First-principles data

PET-OMAD-S (machine-learned potential) gives CdSn2Pb3S6 (space group C2/m) a formation energy per atom of -0.5 eV/atom.